We ran r2SCAN on K<sub>2</sub>BiUO<sub>6</sub> (P4/m) and found that its K 3p PDOS per atom integrated over occupied states is 6.0, its barycentre of the filled part of the K 3p band referenced to the valence band edge E<sub>v</sub> is -12.41 eV, its Bi 6s PDOS per atom integrated over occupied states is 1.4, its barycentre of the filled part of the Bi 6s band referenced to the valence band edge E<sub>v</sub> is -8.75 eV, its Bi 6p PDOS per atom integrated over occupied states is 1.1 and its barycentre of the filled part of the Bi 6p band referenced to the valence band edge E<sub>v</sub> is -4.38 eV.
We ran r2SCAN on La2Ni9Al (Cmmm) and found that its Al 3p PDOS per atom integrated over occupied states is 2.4 and its centroid of the occupied Al 3p PDOS (E<sub>F</sub> = 0) is -3.36 eV.